First-principles data

Calculations on Fr₂KAs in P6₃/mmc with r²SCAN+rVV10 shifted to the HSE06 gap yield a refractive index at long wavelengths of 2.85, an electronic permittivity of 8.15, a refractive index at 589 nm of 1.20, a birefringence at long wavelengths of 0.142, a birefringence at 589 nm of 0.591 and an onset of direct absorption at 1 per μm of 0.67 eV.
With r2SCAN, we obtain for Sc₂CoSn₂ in C2/m a states at Fermi level with spin-orbit coupling of 0.44 per eV per atom.